SiON wet-etch step in which OH⁻ cleaves the Si-N bond of the model cluster Si(OSiH$_{3}$)$_{2}$(OH)-NHSiH$_{3}$ in water, 3 further explicit waters, etchant at 1 mol/L, associative path by ωB97M-V/SMD//B3LYP-D4 (remark: this method missed its lab check; ωB97M-V's Si-N barriers are far below those from measured etch rates) -> Gibbs energy barrier at 25 °C (largest rise from the reactants or any minimum reached first) 46.8 kJ/mol, log10 of the Eyring rate per bond in s⁻¹ (25 °C, 1 mol/L of etchant) 4.6, log10 of the second-order Eyring rate constant per bond in L mol⁻¹ s⁻¹ (25 °C, dilute limit) 6.1
polar orthorhombic (Pca21) Hf0.5Zr0.5O2 with Mg on 3.12% of the cation sites and compensating vacancies on 1.56% of the O sites, (001) film at -3% biaxial strain, one quasi-random Zr16Hf15MgO63 cell, single domain, axis 1 the long one and 3 along the polarization as counted from fluorite by r2SCAN+rVV10 (remark: not checked against measurements; functionals disagree widely) -> piezoelectric constant e33 -0.23 C/m²
CrB$_{4}$ in Pnnm, r2SCAN structure, axes c < a < b by PBEsol -> ballistic conductance per area (across the (111) plane) 0.158 ×10¹⁵ S/m²
3R-ZrCl2 in R3m by rev-vdW-DF2 -> shortest Cl-Cl distance 3.388 Å, shortest Cl-Zr distance 2.602 Å, shortest Zr-Zr distance 3.388 Å
surface-bound CH$_{3}$O on the (111) facet of nickel, 0.85 nm² cell by optB88-vdW//rev-vdW-DF2 (remark: not checked against measurements) -> mean formation energy per adsorbate (1.2 per nm², against CH4(g), H2O(g) and H2(g)) 0.45 eV, mean formation energy per adsorbate (2.4 per nm², against CH4(g), H2O(g) and H2(g)) 0.48 eV, mean formation energy per adsorbate (4.7 per nm², against CH4(g), H2O(g) and H2(g)) 0.53 eV, mean formation energy per adsorbate (5.9 per nm², against CH4(g), H2O(g) and H2(g)) 0.65 eV, mean formation energy per adsorbate (7.1 per nm², against CH4(g), H2O(g) and H2(g)) 0.73 eV, mean formation energy per adsorbate (8.3 per nm², against CH4(g), H2O(g) and H2(g)) 0.78 eV
aqueous cleavage of the Hf-O bond of Hf(OH)3-OAl(OH)2(H2O) (a cluster model of doped or mixed HfO2) by H3PO4, 3 further explicit waters, etchant at 1 mol/L, a path on which the metal first binds the new group by ωB97M-V/C-PCM//B3LYP-D4 (remark: this method missed its lab check; the metal has fewer neighbors than in many solids, so may react far more easily than its film; the metal may hold too few waters; ωB97M-V's barriers on metals are below measured ones; forms with a further bridge, which can be much lower, were left out) -> Gibbs energy barrier at 25 °C (largest rise from the reactants or any minimum reached first) 92.5 kJ/mol, log10 of the Eyring rate per bond in s⁻¹ (25 °C, 1 mol/L of etchant) -3.4
amorphous SiO2 with 4.1 OH per nm², reaction O-H* + HfCp(NMe2)3 → O-Hf(C5H5)(NMe2)2* + HNMe2 (HfCp(NMe2)3 = (cyclopentadienyl)tris(dimethylamido)hafnium) at a full inhibitor layer of trimethoxy(propyl)silane (bound by Si(nPr)(OMe)3 + H* → SiC5H13O2* + CH4O; 2.8 per nm²), less one molecule per cell,, 1.45 nm² cell by optB88-vdW//r2SCAN+rVV10 (remark: not checked against measurements; one patch of a glass that a learned potential made; the slab has a lower form) -> reaction energy (from the separated reactants to the separated products) -0.84 eV
ZnInGaO$_{4}$ in R3m, point defect Be$_{\mathrm{Zn}}$, ordered model, neutral, 1e20 defects/cm³ by PBEsol (partly with r2SCAN force constants) + T-matrix and Boltzmann transport (remark: the same calculation in r2SCAN missed its lab check; the real, disordered material conducts heat much less well) -> lattice thermal conductivity at 300 K (perpendicular to c) 22.8 W/(m K), lattice thermal conductivity at 300 K (along c) 17.5 W/(m K)
splitting of Si(CH₃)(OH)* into co-products SiCH₃* and OH* on the (110) face of molybdenum by rev-vdW-DF2 (remark: not checked against measurements) -> reaction energy (each species adsorbed separately) -0.71 eV
elementary step SiClI$_{3}$* + * → SiI$_{3}$* + Cl* on CoSi$_{2}$(111) with Si termination by optB88-vdW//rev-vdW-DF2 (remark: not checked against measurements) -> reaction energy (each species adsorbed separately) -0.82 eV
Al-terminated γ-TiAl(110) surface with one topmost-layer Al atom replaced by Mo, indices of the four-atom cell by BEEF-vdW on rescaled rev-vdW-DF2 geometries (remark: the same calculation in rev-vdW-DF2 missed its lab check on pure metals) -> substitution energy (Mo taken from solid Mo, Al returned to solid Al) 1.41 eV, segregation energy (from the like site 5.5 Å deep, negative if this site is favored) 0.70 eV
diffusion of the Mo self-interstitial along the coincidence interface of tetragonal MoSi2(110) with Si-terminated 3C-SiC(111), matched at 4:9 surface cells, rotated by 0.1°, SiC strained by -2% and -2.3% by RPBE (remark: the same calculation in r2SCAN missed its lab check; an idealized interface; the defect's lowest form includes an antisite, and might come apart; may depend on the cell's width) -> migration barrier (along [-111]) 2.20 eV, migration barrier (in the plane, perpendicular to [-111]) 2.20 eV, migration barrier in the easiest direction minus the bulk's 0.95 eV, migration barrier in the easiest direction minus the bulk's, plus the segregation energy -3.96 eV
neutral Ca atom interacting with a neutral W atom in vacuum, lowest electronic state found, head-on collision, by centre-of-mass energy by scalar-relativistic ωB97M-V (remark: not checked against measurements; lacks spin-orbit coupling, which matters here) -> distance of closest approach (at 1 eV) 2.190 Å, distance of closest approach (at 3 eV) 1.888 Å, distance of closest approach (at 10 eV) 1.596 Å, distance of closest approach (at 30 eV) 1.356 Å, distance of closest approach (at 100 eV) 1.077 Å
gas-phase dissociative electron attachment e⁻ + GeCl2(NMe2)2 → GeCl(NMe2)2⁻ + Cl by PBE0-D3(BJ)//ωB97X-D3(BJ) (remark: not checked against measurements) -> thermochemical threshold energy at 0 K 1.68 eV
Al at the Cu/β-Si$_{3}$N$_{4}$ coincidence phase boundary, (111) plane of Cu against (0001) plane of β-Si$_{3}$N$_{4}$, one solute atom per 0.50 nm², matched at 9:1 surface cells, rotated by 0°, Si3N4 strained by -0.3% and -0.3% by RPBE (remark: the same calculation in r2SCAN missed its lab check; an idealized interface, with no sites tried inside the Si3N4; the conductor would break within itself first; the fracture surfaces are metastable; includes a transfer of charge that parted faces wouldn't have) -> Rice-Wang change in the work of separation per solute atom (negative if embrittling) (solute on the Si3N4 fracture surface) 0.59 eV
Cu in Fm$\bar{3}$m, substrate-free layer, 0.72 nm thick, parallel to the (100) plane, 4 atomic layers, with 7.8 F atoms/nm² adsorbed in an ordered layer on the top face by r2SCAN -> height of F above the film's highest atom 1.41 Å, shortest distance from adsorbed F to Cu 1.93 Å
GaN in P6$_{3}$mc, decohesion between adjacent (10$\bar{1}$0) planes, wurtzite structure, cut between atomic planes 1.84 Å apart, with Ga and N outermost on both sides by r2SCAN (remark: on a k-mesh that may miss the band edges) -> calculated band gap (at a rigid opening of 0.15 Å) 2.25 eV, calculated band gap (at a rigid opening of 0.3 Å) 2.16 eV, calculated band gap (at a rigid opening of 0.45 Å) 2.06 eV, calculated band gap (at a rigid opening of 0.6 Å) 1.93 eV, calculated band gap (at a rigid opening of 0.8 Å) 1.75 eV, calculated band gap (at a rigid opening of 1.05 Å) 1.53 eV
reaction Ru(tmm)(CO)3* → Ru(CH2C(CH)CH2)(CO)3* + H* on Ru(10-11), tmm: trimethylenemethane by harmonic transition-state theory on rev-vdW-DF2 (remark: this method missed its lab check on barriers) -> log10 of the forward rate constant in s⁻¹ (200 °C) 8.8, log10 of the forward rate constant in s⁻¹ (300 °C) 9.6, log10 of the forward rate constant in s⁻¹ (400 °C) 10.1, log10 of the backward rate constant in s⁻¹ (300 °C, per site at unit coverages) 1.6, log10 of the reaction probability per collision from the gas (300 °C) 0.0
reaction CH* → C* + H* on Mo/Si-terminated tetragonal MoSi2(110) by optB88-vdW//rev-vdW-DF2 (remark: the same calculation in rev-vdW-DF2 missed its lab check) -> activation barrier from the adsorbed reactant 1.67 eV
neutral Se atom interacting with a neutral Tl atom in vacuum, lowest electronic state found, head-on collision, by centre-of-mass energy by scalar-relativistic PBE0 (remark: not checked against measurements; lacks spin-orbit coupling, which matters here) -> distance of closest approach (at 1 eV) 1.919 Å, distance of closest approach (at 3 eV) 1.838 Å, distance of closest approach (at 10 eV) 1.669 Å, distance of closest approach (at 30 eV) 1.452 Å, distance of closest approach (at 100 eV) 1.184 Å
the gas-phase dissociative electron attachment e⁻ + Mo(NtBu)2Cl2 → Mo(NtBu)2Cl + Cl⁻ by B2GP-PLYP-D3(BJ)//ωB97X-D3(BJ) (remark: not checked against measurements; spin-contaminated) -> thermochemical threshold energy at 0 K 1.06 eV
the reaction Hacac* → acac* + H* on Al/Ir-terminated IrAl(110), Hacac: acetylacetone (enol), acac: acetylacetonate by rev-vdW-DF2 (remark: not checked against measurements) -> reaction energy (each species adsorbed separately) -0.53 eV
a-InGaZnO (In:Ga:Zn = 4:2:3), Zn atom (neighbours O at 1.90, 1.98 and 2.03 Å; H at 1.82 Å; nearest metal Zn at 3.02 Å; 1.82 Å from the defect) at an O vacancy holding one H (charge +1; as H on metal; the missing O was bonded to 2 In and 2 Zn; nearest metals Zn at 1.8 Å, Zn at 1.9 Å, In at 2.0 Å, In at 2.6 Å and In at 3.7 Å) by r2SCAN (remark: such values missed their lab check; a learned potential made the glass) -> quadrupole coupling C_Q of ⁶⁷Zn 24.1 MHz, field-gradient asymmetry η 0.53
gas-phase electron-impact dissociative ionization e + GaBr$_{3}$(C$_{2}$H$_{4}$) → GaBr$_{2}$(C$_{2}$H$_{4}$)⁺ + Br + 2e by CCSD(T)//ωB97X-D3(BJ) (remark: not checked against measurements) -> thermochemical threshold energy at 0 K 10.45 eV
a-InGaZnO (In:Ga:Zn = 3:1:1), O atom (bonded to 1 In and 2 Ga; 3.74 Å from the defect) at interstitial H (charge -1; as H on metal; nearest metals In at 1.8 Å, Ga at 1.9 Å, In at 2.8 Å, In at 3.0 Å and In at 3.2 Å) by r2SCAN (remark: not checked against measurements; a learned potential made the glass; usually not the lowest form at this charge; without the cell's charged background, about 0.2 eV higher per unit of positive charge; with the core hole its sign may differ) -> initial-state O 1s binding-energy shift (relative to its element's mean in the defect-free film) -0.09 eV, initial-state O 1s binding-energy shift (relative to the same atom without the defect) -0.27 eV
5-cation-layer unsupported (110) slab of polar Pmn2_1 HfO$_{2}$, indexed on a 3.4 × 5.1 × 3.8 Å cell, with 4 H2O taken up on each face per 47 Å² cell by r2SCAN+rVV10 (remark: not checked against measurements) -> energy relative to the bulk monoclinic (P21/c) phase and free H2O at 0 K 7.4 meV per cation, energy of the crystal that it was cut from relative to the bulk monoclinic (P21/c) phase 109.9 meV per cation
rutile TiO$_{2}$–ZrO$_{2}$ with (001) superlattice ordering, 5 and 1 cation planes in turn, stress-free, space group Cmcm, the ideal rutile cell's axes a ≤ b by LDA (remark: the same calculation in r2SCAN+rVV10 missed its lab check; the rutile cell can't hold a distortion that may lower it; undoped rutile TiO2 comes out much too soft) -> soft-mode frequency along a 149 cm-1, soft-mode frequency along b 149 cm-1, soft-mode frequency along c 55 cm-1, soft-mode share of the ionic permittivity along a 0.38, soft-mode share of the ionic permittivity along b 0.38, soft-mode share of the ionic permittivity along c 0.52
La3Al11 in Immm, r2SCAN structure, axes a < b < c by HSE06 + Boltzmann transport with a constant relaxation time (remark: the same calculation in r2SCAN missed its lab check on Hall coefficients for a constant mean free path; the mean Hall coefficient's sign depends on the scattering that is assumed) -> ordinary weak-field Hall coefficient at 295 K (negative if electron-like) (field along a) -2.79 ×10⁻¹⁰ m³/C, ordinary weak-field Hall coefficient at 295 K (negative if electron-like) (field along b) 1.66 ×10⁻¹⁰ m³/C, ordinary weak-field Hall coefficient at 295 K (negative if electron-like) (field along c) 1.46 ×10⁻¹⁰ m³/C, ordinary weak-field Hall coefficient at 295 K (negative if electron-like) (averaged over directions) 0.111 ×10⁻¹⁰ m³/C
a-InGaZnO (In:Ga:Zn = 2:1:1), O atom (bonded to 1 In and 2 Zn; 3.98 Å from the defect) at interstitial H (charge +1; as a hydroxyl; nearest metals In at 2.6 Å, Ga at 2.6 Å, In at 2.7 Å, Ga at 2.8 Å and In at 2.8 Å) by LAK on r2SCAN geometries (remark: such values missed their lab check; a learned potential made the glass) -> quadrupole coupling C_Q of ¹⁷O 3.83 MHz
AlN in P63mc, wurtzite structure, in shear on (10-10) along [-12-10], other stresses relaxed by r2SCAN (remark: on a coarse k-mesh that may miss the band edges) -> band gap (at r2SCAN's highest stress) 4.27 eV
aqueous reaction of the OH⁻ ion with Si(OH)$_{3}$-OB(OH)$_{2}$ (a model cluster for borosilicate glass) that breaks the Si–O bond, 3 further explicit waters, etchant at 1 mol/L, associative path by r2SCAN-D4/SMD//B3LYP-D4 (remark: this method missed its lab check; the change with temperature is unreliable) -> log10 of the Eyring rate per bond in s⁻¹ (80 °C, 1 mol/L of etchant) 4.3
ScAl in Pm$\bar{3}$m, fluorine trapped by the aluminum vacancy, F next to 1 Al and 4 Sc, including the vacancy's formation, F taken from F2 gas, removed Al referred to the pure element by r2SCAN+rVV10 on rescaled r2SCAN geometries (remark: not checked against measurements) -> solution energy (without zero-point energy) -3.09 eV, solution energy (with zero-point energy from r2SCAN) -3.07 eV